DFT results

According to HSE, the beryllium–phosphorus complex ($\mathrm{Be_{Ga}}$–$\mathrm{P_{N}}$) in hexagonal gallium(III) nitride (charge 0, spin 1/2, about Cs symmetry, nucleus: Ga with 3 N at 1.92 to 1.94 Å and 1 P at 2.24 Å, 2.24 Å from the atom with the most spin, mean of 2 alike) (remark: the sign means little, as η is near 1) has a ⁶⁹Ga nuclear quadrupole coupling eQV_zz/h of -7.30 MHz and an asymmetry parameter of the electric-field-gradient (EFG) tensor of 0.98.